Computed values

tetragonal Ir3Hf2Mg(101) slab (P4/mmm, No. 123), 15.0 Å film by r2SCAN → E_vac − EF 3.63 eV
hexagonal CuSrGe(11-20) slab (P6_3/mmc, No. 194), 4.1 Å film by HSE06 → E_vac − EF 3.23 eV